First-principles data

According to r²SCAN+rVV10, InTe (P63/mmc) has an elongation of the equilibrium shape of 1, a flatness of the equilibrium shape of 4.1, a share of the equilibrium shape on its main form of face of 62 %, a mean surface energy of the equilibrium shape of 0.26 J/m², a formation energy of a 5 nm particle of -0.337 eV per atom and a sphericity of the equilibrium shape of 0.69.